When B4 Ce1 Ir2 Os2 [P4̄] is calculated with PBE, the magnetization M is 0.03 μB per atom.